Calculated properties

LDA run on MnLi2Br4 (Cmmm) finished: maximum local spin moment = 4.602 μB
N12 run on CuNi6Ge (P-6m2), neutral Ni monovacancy (V_Ni) (site 2 of 2), 24-atom simulation cell finished: mean density of states in a window of roughly ±0.4 eV centred on EF = 1.300 states/eV per atom, spin polarization near EF = -14.86 %, maximum local spin moment = 0.186 μB
GGA-PBEsol run on Sn4Ni15Sb (P4/mmm) finished: Voigt–Reuss–Hill shear modulus = 90.42 GPa, E_Hill = 234.4 GPa, second-order elastic constant C11 = 286.9 GPa, second-order elastic constant C12 = 143.0 GPa, second-order elastic constant C13 = 145.1 GPa, second-order elastic constant C33 = 284.7 GPa
HSE run on Ga4P2SbAs (Pm) finished: formation enthalpy = -0.4 eV/atom
GGA-PBEsol run on WCa2O3F4 (Cc) finished: formation enthalpy = -3.1 eV/atom
SCAN+rVV10 run on (11-20) NbZrCGe surface (P-3m1), film thickness 8.1 Å (remark: doubtful: it includes the strain energy of another functional's geometry) finished: surface energy σ = 2.4 J m-2
GGA-PBEsol run on Ag3SrBa2O6 (C2/m) (remark: doubtful: it relaxed to a cell whose proportions differ from the given one's by over 8%) finished: bulk modulus = 99 GPa
GGA-PBEsol run on Cu6Sr2As5 (I4/mmm) finished: mean density of states in a window of roughly ±0.4 eV centred on EF = 0.314 states/eV per atom
r²SCAN run on (11-20) ZnHg2MgTe4 surface (R3m), film thickness 6.8 Å finished: IP = 5.4 eV
GGA-PBEsol run on In2Al4N5As (P1) finished: V/N = 13 A^3/atom
PET-OMAD-S (machine-learned potential) run on LiZrPtGa (F-43m), neutral Ga-on-Zr antisite, 32-atom cell, from the pure elements finished: ΔEf = 1.1 eV
GGA-PBEsol run on Cu2AuPd2, (001)-oriented film, approximately 9 Å in thickness, {110}-oriented in the parent tetragonal frame, platinum in place of the outermost palladium finished: WF = 5.3 eV
TM run on (100) Ru3W surface (I4/mmm), film thickness 3.8 Å (remark: doubtful: it includes the strain energy of another functional's geometry) finished: surface energy σ = 3.7 J m-2
r²SCAN+SOC run on CuBaSi (P2_13), neutral Cu-on-Si antisite defect (Cu_Si), 24-atom simulation cell finished: mean density of states in a window of roughly ±0.4 eV centred on EF = 0.448 states/eV per atom
LDA run on (110) GaMn2W surface (Fm-3m), film thickness 8.3 Å finished: net spin moment = 0.5 μ_B/atom
GGA-PBEsol run on (100) Ga2CuPtCa surface (P4/nmm), film thickness 4.3 Å finished: WF = 3.3 eV
r²SCAN run on TaNb2C3 (C2/m), O substituting for C (site 1 of 2), 1 in 18 (remark: doubtful) finished: energy of substitution = -2.8 eV
r²SCAN run on Zn2PN3 (Cmc21), Se substituting for N (next to 1 P), 1 in 18 finished: total magnetization of the cell = 1 μB, maximum local spin moment = 0.123 μB
HSE run on (010) Zr5YN6 surface (C2/m), film thickness 14.6 Å finished: computed VBM–CBM gap = 0.0 eV
BEEF-vdW run on Al4Ca (I4/mmm), substitutional Cd impurity at the Ca site (Cd_Ca), 1 in every 9 substituted finished: energy of substitution = 1.9 eV
PBEsol+DMFT run on Fe2Mn4GeSi (P-4m2) finished: largest screened d-shell local moment in the paramagnetic phase = 2.472 μB, highest instantaneous on-site magnetic moment of the d electrons = 2.871 μB
r²SCAN+D3(BJ)-ATM run on ZrReSe4, Bi substituting for Re in a sheet, 1 in 6 finished: mean density of states in a window of roughly ±0.4 eV centred on EF = 0.364 states/eV per atom
GGA-PBEsol run on Ge5Si (P31m) finished: Voigt–Reuss–Hill shear modulus = 49.32 GPa, E_Hill = 120.5 GPa, second-order elastic constant C11 = 144.0 GPa, second-order elastic constant C12 = 40.56 GPa, second-order elastic constant C13 = 28.34 GPa
optPBE-vdW run on Pt6Mg5Ca (Cmmm), substitutional Pb impurity at the Mg site (Pb_Mg) (site 2 of 3), 1 in every 15 substituted (remark: doubtful: it includes the strain energy of another functional's geometry) finished: energy of substitution = 1.7 eV